Computed values

Formula & Space group & Case & Method & Remark & Result \\
\hline
non-crystalline In–Ga–Zn oxide with [In]:[Ga]:[Zn] = 1:3:2 & - & Ga atom (neighbours O at 1.87, 1.88 and 1.89 Å; nearest metal Zn at 2.69 Å; 1.77 Å from the defect) with the most spin in its sphere at an O vacancy (charge +1; the missing O was bonded to 2 Ga and 2 Zn; nearest metals Zn at 1.4 Å, Ga at 1.8 Å, Zn at 2.3 Å, Ga at 2.3 Å and Ga at 3.4 Å) & DFT-r2SCAN & a learned potential made the glass; this form is never the stable one in HSE06 & s-projected atomic spin population (PAW sphere) 0.116 electrons; p-orbital spin population in the atom's PAW sphere 0.110 electrons; atomic d spin population ρ$_{d}$ within the PAW radius 0.007 electrons \\
the reaction Al(N(CH3)2)2(Cp)* → Al(N(CH3)2)2* + (Cp)* on Al/Co-terminated CoAl(110) & - & - & harmonic transition-state theory on optB88-vdW//rev-vdW-DF2 & the same calculation in rev-vdW-DF2 missed its lab check on barriers & log10(k$_{rev}$/s⁻¹) at 300 °C, per site at unit coverages 8.0; log10 of the reactive sticking coefficient at 300 °C 0.0 \\
tetragonal Al$_{3}$Ta intermetallic & I4/mmm, No. 139 & (103) surface, outer planes as cut: Al/Al/Al/Ta at depths of 0.0/0.6/1.1/1.7 Å, axes: 3.8 × 3.8 × 8.6 Å & r²SCAN+rVV10//rev-vdW-DF2 & not checked against measurements & E$_{surf}$ (at mid-range chemical potentials) 2.0 J/m² \\
surface-fluorinated (-111)-oriented monoclinic HfO$_{2}$ (fluorine areal density 18.3 nm⁻²) & - & surface Hf atom (bonded to 5 F and 3 O; 1.8 Å below the surface's top heavy atom; one of 3 alike) & r²SCAN ΔSCF on r²SCAN+rVV10 geometries & its lab check passed, but had no case like this; the surface is metastable, as it has a lower form; its calibration, in a metal, may not carry over; less sure for a transition metal in a compound & Hf 4f7/2 binding energy (referenced to the vacuum level, calibrated to one measured line) 24.59 eV \\
an extra Li atom in hydrogenated amorphous carbon (a-C:H) with 36% H & - & charge +1, Fermi level at mid-gap, mean over cells' lowest sites & DD-PBE0 on r²SCAN geometries & not checked against measurements; the glass is a bond-switching model & solution energy referenced to the isolated Li atom -1.49 eV \\
chromium–niobium neutral-atom pair in isolation & - & lowest-energy state found, zero impact parameter, as a function of c.m. collision energy & scalar-relativistic LDA & not checked against measurements & classical turning point at 1000 eV 0.584 Å; classical turning point at 3000 eV 0.4041 Å \\
conversion of SiF$_{3}$(OSi(OSiH$_{3}$)$_{3}$) and H$_{2}$O into SiF$_{3}$(OH) and Si(OH)(OSiH$_{3}$)$_{3}$ in water & - & in pure water, 1 M undissociated molecules, continuum solvation only & PBE0-D3(BJ)/SMD//B3LYP-D4 & checked against only a few measurements & Gibbs free energy of reaction at 25 °C -3.5 kJ mol⁻¹ \\
excess Mo atom in non-crystalline W$_{36}$Si$_{14}$N$_{50}$ & - & optimized from starting points in the largest free-volume pockets, avg. over sites & DFT-r2SCAN & a learned potential made the glass & Bader charge of Mo at the saddle point of the lowest-barrier hop 1.26 e; QTAIM atomic volume of Mo at the saddle point of the hop with the smallest migration barrier 15.0 Å3; magnetic moment of Mo at the saddle point of the lowest-barrier hop 0.6 Bohr magnetons; closest-atom distance from Mo at the transition state of the lowest-barrier diffusion hop 2.01 Å \\
wurtzite AlN & - & antisite nitrogen on the aluminum sublattice, charge -3, spin 1/2, about C1 symmetry, nucleus: N with 4 Al at 1.80 to 2.10 Å, 2.83 Å from the atom with the most spin & DFT-HSE06 & - & ¹⁴N A-tensor eigenvalue of smallest magnitude 3.06 MHz; ¹⁴N A-tensor eigenvalue of intermediate magnitude 3.07 MHz; largest-magnitude principal value of the ¹⁴N hyperfine tensor 6.16 MHz; core contribution to A$_{iso}$(¹⁴N) -0.86 MHz \\
pre-reaction complex of the gas-phase protolysis MoCl$_{5}$ + HCOOH → Mo(HCOO)Cl$_{4}$ + HCl & - & 2S+1 = 2 & ωB97X-D3(BJ) & - & entropy change from the isolated reactants at 298 K and 1 bar -167.4 J/(mol K); net Hirshfeld charge on the first reactant moiety -0.12 e; net spin population on the first reactant fragment 0.98 \\
HCOO adsorbed on Rh(111) precovered with 3.0 CH2CHCH2 per nm² & - & 1.01 nm² cell & optB88-vdW//rev-vdW-DF2 & the same calculation in rev-vdW-DF2 missed its lab check on clean surfaces & formation energy relative to H$_{2}$O(g), CH$_{4}$(g) and H$_{2}$(g) 0.89 eV; shift in adsorption energy vs. the clean surface (positive if weaker) -0.09 eV \\
SiCl$_{4}$ adsorbed on C49 TiSi$_{2}$(021) with Si termination (a < c < b setting) & - & - & rev-vdW-DF2 & - & vibrational zero-point energy change accompanying adsorption 0.02 eV; q$_{ads}$ (Bader) -0.05 e; ΔWF on adsorption, 1.36 nm² per adsorbate -0.05 eV; highest-frequency harmonic mode of the adsorbate 592 cm⁻¹ \\
electron-impact ionization of SnH$_{2}$(PH$_{3}$)(g) with fragmentation (ion: SnH$_{2}$⁺ as weakly associated fragments, neutral: PH$_{3}$, outgoing electrons: 2) & - & - & ωB97M-V//ωB97X-D3(BJ) & not checked against measurements & thermodynamic threshold energy at 0 K 8.28 eV \\
rubidium–bismuth neutral-atom pair in isolation & - & lowest-lying state found, unrestricted orbitals & scalar-relativistic MP2 & unlike r2SCAN's & difference between the numbers of majority- and minority-spin electrons at 2.4 Å 0.00 \\
indium atom replacing selenium in a free-standing 2H-MoSe$_{2}$ monolayer & - & - & rev-vdW-DF2 & a lower bound, as the guest's own compounds aren't counted; not checked against measurements & formation energy of the neutral defect (Mo-rich, In from solid In) 1.79 eV; formation energy of the neutral defect (Se-rich, In from solid In) 2.72 eV \\
manganese–lead neutral-atom pair in isolation & - & lowest potential curve found, separated-atom asymptote set to zero & scalar-relativistic PBE0 & not checked against measurements; lacks spin-orbit coupling, which matters here & E$_{int}$ at R = 1.6 Å 16.23 eV; E$_{int}$ at R = 1.8 Å 6.386 eV; E$_{int}$ at R = 2 Å 1.806 eV; E$_{int}$ at R = 2.2 Å -0.266 eV; E$_{int}$ at R = 2.4 Å -1.120 eV \\
clean Ru(0001) & - & full inhibitor layer of butanal (bound by butanal → C4H7O* + ½ H2), lateral cell area 1.57 nm², 3.8 molecules per square nanometre & RPBE//r²SCAN+rVV10 & r2SCAN+rVV10 missed its lab check on layers' densities and losses & mean per-molecule reaction energy (ΔE) 0.41 eV; reaction energy for re-adsorption of the most weakly bound molecule 0.87 eV \\
polar orthorhombic (Pca21) Hf0.5Zr0.5O2 with Sr on 9.38% of the cation sites and compensating vacancies on 4.69% of the O sites & - & stress-free, one quasi-random Zr15Hf14Sr3O61 cell & r²SCAN+rVV10 & not checked against measurements & cell length a 5.269 Å; b 5.092 Å; unit-cell edge c 5.147 Å \\
interstitial H near the Si$_{4}$O$_{5}$N$_{2}$/Si(001) interface & - & 0.5 Å inside a-Si$_{4}$O$_{5}$N$_{2}$ from interface 1, Si coordination number 1 (q = +1) and 1 (q = -1) & TASK & one site in one model; shallow levels aren't counted; includes a wider rearrangement of the stack & stable charge state at the Si VBM 1 e; charge state of lowest formation energy at the Si conduction band minimum -1 e \\
solid Hf(C4H9Se)2(C5H5)2 (C4H9Se has SMILES CC(C)(C)[Se-]) & - & molecular crystal, space group P41212, 4 formula units per primitive cell, hypothetical packing copied from the Zr analogue & r²SCAN+rVV10//rev-vdW-DF2 & the same calculation in rev-vdW-DF2 missed its lab check on differences between like compounds & static-lattice sublimation energy 143.0 kJ mol⁻¹; latent heat of sublimation at 298 K 137.4 kJ mol⁻¹ \\
tetragonal (P42/nmc) ZrO2 with Nb on 6.25% of the cation sites and N on 3.12% of the anion sites & - & stress-free, one quasi-random Zr30Nb2O62N2 cell & r²SCAN+rVV10 & not checked against measurements & pseudocubic lattice parameter, shortest axis 5.079 Å; intermediate pseudocubic lattice parameter 5.081 Å; longest pseudocubic lattice parameter 5.209 Å \\
Ir(111) with Co in a quarter of its top layer & - & - & RPBE & the added element's arrangement is assumed & work function φ 5.2 eV \\
RhSi & P213 & off-center N on Rh's site & RPBE + defect scattering theory & not checked against measurements; only the initial slope, as a whole at.% may add far less; a host atom left its site as it relaxed & specific residual resistivity (dilute limit) 449 μΩ cm per at.% \\
amorphous SiO$_{2}$ with 4.1×10¹⁴ OH/cm² & - & reaction [C5H13O2Si]* + Mo(cht)(CO)3 → [C5H13O2Si]Mo(cht)(CO)2* + CO (Mo(cht)(CO)3 = tricarbonyl(cycloheptatriene)molybdenum) at a full inhibitor layer of trimethoxy(propyl)silane (bound by Si(nPr)(OMe)3 + H* → SiC5H13O2* + CH4O; 2.8 per nm²), 1.45 nm² supercell, gas pressure 10 Pa & transition-state theory on r²SCAN+rVV10 & not checked against measurements; an unconfirmed saddle; one patch of a glass that a learned potential made; the slab has a lower form; with estimated vibrations & Arrhenius activation energy for reaction from the adsorbed state (250 °C) 1.81 eV; log10 A (s⁻¹), reaction from the adsorbed state, 250 °C 12.6; log k (base 10, k in s⁻¹) for the surface reaction from the adsorbed state at 250 °C -4.8; log10(k_−1/s⁻¹) for the reverse step at 250 °C 11.6; log10 of the reaction probability per surface collision at 250 °C -18.1 \\
clean GaN(10-10) & - & neutral P atom on N's site, 1.32 nm² cell & rev-vdW-DF2//r²SCAN+rVV10 & r2SCAN+rVV10 missed its lab check & ΔE$_{seg}$ from layer 6 to the surface layer, negative when the atom prefers the surface layer -2.20 eV; segregation energy from the sixth atomic layer to the second atomic layer, negative if favourable -0.52 eV; total-energy difference E$_{3rd}$ layer − E$_{6th}$ layer -0.31 eV; E$_{seg}$, 6th → 4th layer (negative if favorable) -0.07 eV \\
clean Cu(111) surface after uptake of 6.1 O atoms/nm² & - & removal of one surface atom as Cu(g), 0.66 nm² supercell & RPBE//r²SCAN+rVV10 & not checked against measurements; an upper bound & energy of removal at the most favourable site found, using surface ligands where any are needed 3.42 eV \\
Si-terminated bare CoSi$_{2}$(111) surface (outermost trilayer Si-Co-Si) & - & Cl atom (bonded to Ta; Cl-Ta 2.36 Å) of intact adsorbed TaCl5, areal coverage of 0.91 per square nanometer & r²SCAN on r²SCAN+rVV10 geometries & at best metastable, as a reacted form is lower & Bader atomic charge q(Cl) in the electronic ground state -0.53 e \\
clean TiN(100) surface & - & reaction MoO2Cl2 → MoO2Cl* + Cl* at a full inhibitor layer of butanal (bound by butanal → C4H7O* + ½ H2; 5.6 per nm²), 1.78 nm² supercell, gas pressure 10 Pa & transition-state theory on optB88-vdW//r²SCAN+rVV10 & not checked against measurements; from a constrained structure, not a true saddle; its electronic state is in doubt; the product can fall back, so it assumes a further step that takes 1 s; the top may be a constrained point on the way into the layer; with estimated vibrations & log10 of the site-normalised net rate (s⁻¹) at 250 °C, parallel reactions not considered -6.0; log10 of the site-normalised net rate (s⁻¹) at 400 °C, parallel reactions not considered -7.9; log10 of the site-normalised net rate (s⁻¹) at 550 °C, parallel reactions not considered -9.0 \\
the gas-phase dissociation Zr(O)H⁺ → ZrO + H⁺ & - & - & ωB97M-V//ωB97X-D3(BJ) & not checked against measurements; a ground state's spin is unsure; spin-contaminated & dissociation energy at 0 K 9.29 eV \\
SiClN(CH$_{3}$)$_{2}$(ads) → N(CH$_{3}$)$_{2}$(ads) + SiCl(ads) on TaSi$_{2}$(10-12) with Si termination & - & - & optB88-vdW//rev-vdW-DF2 & the same calculation in rev-vdW-DF2 missed its lab check & activation energy (E$_{a}$) relative to the adsorbed reactant state 0.40 eV \\
FSG (SiOF) with 7 at.% F (modeled as Si$_{36}$F$_{8}$O$_{68}$) & - & reaction Si-O + HCl → Si-Cl + H-O of one molecule with one Si-O bond, one representative site, d(Si–O) = 1.6 Å, ∠Si–O–Si = 136°, attacked Si bound to 3 O + 1 F, leaving O to 2 Si & transition-state theory on r²SCAN+rVV10 & not checked against measurements; the glass is a bond-switching model; the highest of 2 saddles; no tunnelling or back reaction & log10 of the pre-exponential factor in s⁻¹ at 25 °C, including the zero-point contribution 12.6; log₁₀ k (k in s⁻¹, from the reactant complex, 400 °C) 6.7; decadic logarithm of the rate in s⁻¹, normalised per bond, with the dissolved molecules in equilibrium with 1 bar of gas at 400 °C -7.6; log10 of the pre-exponential factor in s⁻¹ at 400 °C, including the zero-point contribution 12.6; log₁₀ k (k in s⁻¹, from the reactant complex, 900 °C) 9.2; decadic logarithm of the rate in s⁻¹, normalised per bond, with the dissolved molecules in equilibrium with 1 bar of gas at 900 °C -2.2 \\
monoclinic CuAl intermetallic & C2/m, No. 12 & (111) surface, outer planes as cut: Cu2/Al/Al/Cu at depths of 0.0/0.3/0.4/1.1 Å, axes: 12.1 × 4.1 × 6.9 Å & RPBE//rev-vdW-DF2 & not checked against measurements & E$_{surf}$ (at mid-range chemical potentials) 1.5 J/m² \\